Computed values

PBE+D3(BJ) gives Zr2TiSnTe8 in P2/m, #10 a shortest distance from Te to its first shell of neighbours of 2.743 Å and a longest distance from Te to its first shell of neighbours of 3.042 Å.
DFT (r2SCAN) gives ordered In0.625Ga0.375Te in C2, #5 a shortest distance from Te to its first shell of neighbours of 2.645 Å.
DFT (PBE) predicts that CdZn3STe3 in Pm, #6 has a shortest distance from Te to its first shell of neighbours of 2.647 Å and a longest distance from Te to its first shell of neighbours of 2.859 Å.
PBE+D3(BJ) predicts that TeSe5 in C2 has a shortest distance from Te to its first shell of neighbours of 2.620 Å and a longest distance from Te to its first shell of neighbours of 2.640 Å.
DFT (PBEsol) predicts that ordered Sn0.2Ge0.8Te in Cm, #8 has a shortest distance from Te to its first shell of neighbours of 2.834 Å and a longest distance from Te to its first shell of neighbours of 3.235 Å.
DFT (PBE) gives Hg2ZnTe3 in C2, #5 a shortest distance from Te to its first shell of neighbours of 2.685 Å and a longest distance from Te to its first shell of neighbours of 2.765 Å.
rev-vdW-DF2 gives SnGe3Se3Te in Pm a shortest distance from Te to its first shell of neighbours of 2.795 Å and a longest distance from Te to its first shell of neighbours of 3.378 Å.
PBE+D3(BJ) gives NbW3Se4Te4 in Pm, #6 a shortest distance from Te to its first shell of neighbours of 2.724 Å and a longest distance from Te to its first shell of neighbours of 2.757 Å.
r²SCAN+rVV10 gives W3MoSe4Te4 in Pm, #6 a shortest distance from Te to its first shell of neighbours of 2.691 Å and a longest distance from Te to its first shell of neighbours of 2.818 Å.
PBE+D3(BJ) predicts that WMo2VTe8 in Pm, #6 has a shortest distance from Te to its first shell of neighbours of 2.657 Å and a longest distance from Te to its first shell of neighbours of 2.813 Å.
rev-vdW-DF2 gives W2Ti2SeSTe6 in Pm, #6 a shortest distance from Te to its first shell of neighbours of 2.732 Å and a longest distance from Te to its first shell of neighbours of 2.810 Å.
PBE+D3(BJ) predicts that ordered WS1.75Te0.25 in Cm, #8 has a shortest distance from Te to its first shell of neighbours of 2.707 Å and a longest distance from Te to its first shell of neighbours of 2.709 Å.
rVV10 gives Pb2Ge2Se3Te3 in Cm, #8 a shortest distance from Te to its first shell of neighbours of 2.801 Å and a longest distance from Te to its first shell of neighbours of 3.721 Å.
r²SCAN+D3(BJ) gives W4S3Se4Te in Cm, #8 a shortest distance from Te to its first shell of neighbours of 2.698 Å and a longest distance from Te to its first shell of neighbours of 2.699 Å.
r²SCAN+rVV10 gives ordered MoS0.75Te1.25 in Cm, #8 a shortest distance from Te to its first shell of neighbours of 2.700 Å and a longest distance from Te to its first shell of neighbours of 2.736 Å.
PBE+D3(BJ) predicts that beta-molybdenum ditelluride has a shortest distance from Te to its first shell of neighbours of 2.700 Å and a longest distance from Te to its first shell of neighbours of 2.804 Å.